Task: estimate the r²SCAN result for Mg$_\text{Pb}$ in rock-salt lead telluride (space group Fm-3m, no. 225) (1 out of 16).
Answer: theoretical widest gap near the Fermi level 1.081 eV and theoretical gap between filled and empty levels 1.081 eV
Experimentally, undoped PbTe (Fm-3m) has a band gap of 0.3 eV (298 K).

Q: What does r²SCAN give for orthorhombic CoNi$_3$Cu$_2$ (space group Pmn2$_1$, no. 31)?
A: The bulk modulus is 194 GPa.

Task: estimate the r²SCAN result for Hf$_\text{Zr}$ in tetragonal ZrPt$_6$Sn (space group P4/mmm, no. 123) (1 out of 4).
Answer: substitution energy -0.1 eV

Q: What does GGA-PBEsol give for MgRuIrGe (space group F-43m)?
A: The density of states within about 0.2 eV of the Fermi level is 0.404 states/eV per atom, the mean Fermi velocity is 6.300 10⁵ m/s, the shear modulus (Hill average) is 96.37 GPa, the Young's modulus (Hill average) is 250.8 GPa, the elastic constant C11 is 346.5 GPa and the elastic constant C12 is 142.0 GPa.